Calculated properties

According to SevenNet-0 (machine-learned potential), a S substitutional on C (S_C) (site 3 of 3) in rhombohedral TaNb₅C₆ [R32, No. 155] (1-in-12 replacement) has a substitution energy of -0.07 eV.

At the DFT (PBEsol) level, a Br substitutional on S (Br_S) (next to 1 Nb and 2 Ta) in orthorhombic TaNb₂WS₈ [Pmm2, No. 25] (1-in-16 replacement) shows a density of states within about 0.4 eV of the Fermi energy of 0.442 states/eV per atom.

According to r2SCAN meta-GGA, a neutral Si vacancy in FeB-type HfSi [Pnma] (32-atom cell) has a density of states within about 0.4 eV of the Fermi energy of 0.382 states/eV per atom.

At the DFT-LDA level, Ag substituting for V in VRh [P4/mmm] (1 in 16) (remark: doubtful: it includes the strain energy of another functional's geometry) shows a substitution energy of 1.32 eV.